We ran B1WC on SnPSe [Pnna] and found that its calculated band-gap energy is 2.03 eV.
We ran hybrid DFT (HSE06) on Y2CoPdC [P4/mmm] (+2% biaxial strain in the (001) plane, other dimensions held) and found that its calculated band-gap energy is 0.00 eV.
We ran WC on ZrNiGa [P-62m] and found that its calculated band-gap energy is 0.00 eV.
When RbKMg2BiSb [Amm2] is calculated with hybrid DFT (HSE06), the calculated band-gap energy is 1.39 eV.
When C<sub>22</sub>H<sub>12</sub>S<sub>2</sub> [P2<sub>1</sub>] (sheared by +3% between the [010] and [100] axes) is calculated with GW (G₀W₀@PBEsol) (remark: doubtful: the cells may differ in a second way, such as a distortion that only some of them made, so their differences needn't come from the stated change), the calculated band-gap energy is 2.74 eV.
When FeIr<sub>2</sub>Al<sub>4</sub> [I4/mmm] is calculated with hybrid DFT (HSE06), the calculated band-gap energy is 0.00 eV.
We ran PBEsol0 on GaInPAs [I-4m2] and found that its calculated band-gap energy is 1.56 eV.
We ran GW (G₀W₀@r2SCAN) on CsPbGeO3F [P-6m2] and found that its calculated band-gap energy is 4.78 eV.